Computed values

GdY2Mg3ZnGa2 (space group Amm2) was studied in DFT-r2SCAN, where its plasma frequency equals 2.36 eV, its rms Fermi velocity equals 3.48 ×10⁵ m/s, its resistivity times mean free path equals 33.2 ×10⁻¹⁶ Ω m², its lowest plasma frequency equals 1.21 eV, its highest plasma frequency equals 3.65 eV and its resistivity times mean free path along best axis equals 14.3 ×10⁻¹⁶ Ω m². Ti4TaC5 (space group I4/m) was studied in DFT-r2SCAN, where its plasma frequency equals 4.86 eV, its rms Fermi velocity equals 6.88 ×10⁵ m/s, its resistivity times mean free path equals 14.5 ×10⁻¹⁶ Ω m², its lowest plasma frequency equals 4.85 eV, its highest plasma frequency equals 4.87 eV and its resistivity times mean free path along best axis equals 14.3 ×10⁻¹⁶ Ω m². Fe4Ni3Si (space group Immm) was studied in DFT-r2SCAN, where its plasma frequency equals 5.09 eV, its rms Fermi velocity equals 4.44 ×10⁵ m/s, its resistivity times mean free path equals 11.8 ×10⁻¹⁶ Ω m², its lowest plasma frequency equals 4.52 eV, its highest plasma frequency equals 5.70 eV and its resistivity times mean free path along best axis equals 9.03 ×10⁻¹⁶ Ω m². ScCoRuP2 (space group I-4m2) was studied in DFT-r2SCAN, where its plasma frequency equals 4.20 eV, its rms Fermi velocity equals 4.75 ×10⁵ m/s, its resistivity times mean free path equals 13.9 ×10⁻¹⁶ Ω m², its lowest plasma frequency equals 3.63 eV, its highest plasma frequency equals 5.14 eV and its resistivity times mean free path along best axis equals 10.1 ×10⁻¹⁶ Ω m².